Simulation summary

Crystal & Space group & System & lab value & Functional & Remark & Result \\
\hline
tetragonal MoCu₄ & #87 & - & - & HSE & - & atomic volume 12.6 Å3/atom \\
tetragonal AgIn & #129 & - & - & LAK & - & formation energy per atom 0.03 eV/atom \\
monoclinic Cs₂Al₂P₂S & #12 & (001)-plane biaxial strain: +1% & - & r²SCAN & - & energy relative to the unstrained structure 1.420 meV per atom; average in-plane stress (tensile positive) 0.800 GPa \\
tetragonal Al₂PAs & #115 & - & - & GFN1-xTB (tight binding) & - & atomic volume 21.4 Å3/atom \\
CrB-type VB & - & [010] axis strained uniaxially by -2.4% & unstrained VB (Cmcm): band gap 0 eV (metallic, no gap) & AM05 & - & calculated band gap 0.00 eV \\
MgPbSn2Te4 & P2/m & +1.5% biaxial strain in the (001) plane & - & GGA-PBEsol & - & energy relative to the unstrained structure 2.470 meV per atom; average in-plane stress (tensile positive) 0.859 GPa \\
SnPbAuI7 & P1 & - & - & MACE-MPA-0+D3(BJ) (machine-learned potential) & - & atomic volume 38.3 Å3/atom \\
hexagonal Pd₂Te & #194 & - & - & r²SCAN & - & atomic volume 19.5 Å3/atom \\
cubic NiAu₇ & #225 & - & - & PET-OMat-S (machine-learned potential) & - & polycrystalline longitudinal elastic wave velocity v_l 3.037 km s⁻¹; transverse acoustic velocity v_T in polycrystalline form 0.918 km s⁻¹; elastic-constant Debye temperature T_D 120.9 K \\
tetragonal GaAlN₂ & #129 & (001) biaxial strain, ε_∥ = +1.6%, ε_⊥ = 0 & - & r²SCAN & - & mean nearest-neighbor separation 2.032 Å; shortest bond length from N to its first coordination sphere 1.995 Å; maximum first-shell bond length around nitrogen 2.157 Å \\
orthorhombic Ta₂PtPd & #65 & (001)-plane biaxial strain: +1% & - & HSE & without LO-TO splitting & highest-frequency Γ mode without LO–TO splitting 198 cm-1 \\
2H-AlN & - & [0001]–[112̄0] shear strain: +3.38% & unstrained AlN (P63mc): electronic permittivity 4.6; unstrained AlN (wurtzite, P63mc): refractive index 2.2 (300 K) & r²SCAN & - & lowest optical phonon frequency at Γ (imaginary shown as negative) 249.0 cm-1; average ε_∞ 4.207; directionally averaged long-wavelength refractive index 2.051 \\
tetragonal LaCoCd₅ & #123 & - & - & HSE & doubtful: the cells may be in different spin or electronic states, so their differences needn't come from the stated change & magnetic moment per atom 0.27 μ_B/atom \\
tetragonal LiCu₂VSe₄ & #111 & - & - & BLYP & doubtful & hole effective mass (harmonic mean over directions) 0.820 m_e \\
tetragonal RuCoGa₂ & #123 & - & - & HSE & - & bulk modulus 216 GPa \\
LaPtSbO6 & P312 & -0.8% biaxial strain in the (0001) plane & - & LDA & - & atomic volume 13.3 Å3/atom \\
hexagonal Lu₃ScB₈ & #191 & (112̄0)-plane biaxial strain: +2% & - & GGA-PBEsol & - & atomic volume 11.0 Å3/atom \\
rhombohedral Rb₃K₃TeS₂Se₃ & #146 & - & - & LAK & doubtful: it includes the strain energy of another functional's geometry & formation energy per atom -1.10 eV/atom \\
monoclinic Ag₂TiInO₄ & #12 & - & - & PBEsol+SOC & not the ground state & calculated band gap 0.00 eV \\
rhombohedral LiLuS₂ & #166 & - & - & GGA-PBEsol & - & static dielectric constant 17.5 \\
hexagonal MoW₃Te₈ & #187 & - & - & PBEsol+DMFT & - & max. long-lived d moment (PM state) 0.000 μB; largest instantaneous d-shell magnetic moment 1.774 μB \\
trigonal BaCdO₂ & #152 & - & - & PBEsol0 & - & calculated min. direct gap 3.742 eV; G_VRH 20.08 GPa; Young's modulus (Voigt–Reuss–Hill average) 55.72 GPa; stiffness matrix element C11 117.0 GPa; stiffness matrix element C12 81.56 GPa; stiffness matrix element C13 61.54 GPa \\
Cu2CdSiSeTe3 & Cm & -3% uniaxial strain along [100] & - & HSE & without LO-TO splitting & highest-frequency Γ mode without LO–TO splitting 392 cm-1 \\
Zn7S3Te4 & Imm2 & +4.5% shear strain between [001] and [100] & - & r²SCAN & - & lowest optical phonon frequency at Γ (imaginary shown as negative) 37.91 cm-1 \\
Mo2Al & P63/mmc & - & - & SevenNet-l3i5 (machine-learned potential) & - & stiffness matrix element C44 11.35 GPa; Poisson's ratio ν_H in the Hill approximation 0.435; polycrystalline longitudinal elastic wave velocity v_l 5.483 km s⁻¹; transverse acoustic velocity v_T in polycrystalline form 1.863 km s⁻¹; elastic-constant Debye temperature T_D 253.5 K \\
trigonal Ba₅Ta₄O₁₅ & #164 & [11̄00] axis strained uniaxially by -1.6% & - & r²SCAN & without LO-TO splitting & highest-frequency Γ mode without LO–TO splitting 869 cm-1 \\
tetragonal BaMnP & #129 & - & - & SevenNet-0 (machine-learned potential) & - & lowest optical phonon frequency at Γ (imaginary shown as negative) 51.34 cm-1 \\
cubic ZrNb₃C₄ & #221 & - & - & r²SCAN & - & ρ(300 K) 28.7 μΩ cm \\
orthorhombic IrCu₂Al₃ & #65 & - & - & r2SCAN+rVV10 & - & electronic density of states near the Fermi level (within about 0.2 eV) 0.219 states/eV per atom \\
Cs2KZrOBr5 & I4mm & - & - & r2SCAN+rVV10 & - & atomic volume 34.2 Å3/atom \\
monoclinic Ca₂LaSe₃ & #12 & - & - & HSE & - & atomic volume 26.8 Å3/atom \\
InFeF6 & P-1 & -1.5% uniaxial strain along [11-20], other dimensions held & - & HSE & - & calculated band gap 5.11 eV \\